Calculated properties

compound & space group & system & theory & result & experiment \\
\hline
boron phosphide & Fm$\bar{3}$m, No. 225 & - & WC & D(E) averaged from about 0.2 eV below to about 0.2 eV above E$_F$ 0.375 states/eV per atom; mean magnitude of the group velocity on the Fermi surface 10.94 10⁵ m/s; energy relative to zinc blende 1013 meV atom⁻¹ & - \\
CaNi2Si2 & I4/mmm & on the lattice of LaNi2Si2 & LDA & D(E) averaged from about 0.2 eV below to about 0.2 eV above E$_F$ 0.568 states/eV per atom & - \\
L10 PtZn & P4/mmm, No. 123 & - & MS2 & D(E) averaged from about 0.2 eV below to about 0.2 eV above E$_F$ 0.218 states/eV per atom; mean magnitude of the group velocity on the Fermi surface 11.32 10⁵ m/s & - \\
NaTl-type LiZn & Fd$\bar{3}$m, No. 227 & applied [001]–[110] shear of +1.8% & r²SCAN & D(E) averaged from about 0.2 eV below to about 0.2 eV above E$_F$ 0.293 states/eV per atom; mean magnitude of the group velocity on the Fermi surface 10.64 10⁵ m/s; direction-averaged ω$_p$ 8.101 eV; (ρλ)_avg over directions 8.408 10⁻¹⁶ Ω m²; E$_{strained}$ − E$_{unstrained}$ 0.565 meV atom⁻¹; τ 0.781 GPa & - \\
Zr$_2$TaC$_2$N & P$\bar{3}$m1, No. 164 & - & optB88-vdW & D(E) averaged from about 0.2 eV below to about 0.2 eV above E$_F$ 0.279 states/eV per atom & - \\
Cu & Fm-3m & -1.6% biaxial strain in the (001) plane & r²SCAN & D(E) averaged from about 0.2 eV below to about 0.2 eV above E$_F$ 0.284 states/eV per atom; mean magnitude of the group velocity on the Fermi surface 11.42 10⁵ m/s; direction-averaged ω$_p$ 9.301 eV; intraband plasma energy for polarisation parallel to the basal plane 9.287 eV; c-axis Drude plasma frequency 9.328 eV; (ρλ)_avg over directions 6.517 10⁻¹⁶ Ω m² & unstrained Cu (Fm-3m): plasma energy = 8.4 eV (300 K, infrared Drude fit), plasma energy = 9.04 eV (unscreened Drude value) \\
Ag2CuIn & P-6m2 & - & GGA-PBE & D(E) averaged from about 0.2 eV below to about 0.2 eV above E$_F$ 0.271 states/eV per atom; mean magnitude of the group velocity on the Fermi surface 10.53 10⁵ m/s & - \\
ScNi & Pm$\bar{3}$m, No. 221 & at p = 8 GPa & LDA (VWN) & D(E) averaged from about 0.2 eV below to about 0.2 eV above E$_F$ 0.613 states/eV per atom; mean magnitude of the group velocity on the Fermi surface 6.322 10⁵ m/s & - \\